Simulation summary

## asymmetric 88° grain boundary (0 -1 1)/(2 3 -1) in δ-Ni2Si
DFT-r2SCAN results
largest void radius, taken to atomic centers with no atomic radius subtracted: 1.80 Å